Formula	Symmetry	Method	Elastic constant C13 [GPa]	Elastic constant C33 [GPa]	Elastic constant C44 [GPa]	Poisson's ratio (Hill average)	Longitudinal speed of sound in a polycrystal [km/s]	Transverse speed of sound in a polycrystal [km/s]
cesium dibromoiodide	R-3m	vdW-DF3-opt1	4.94	38.65	5.82	0.287	2.273	1.243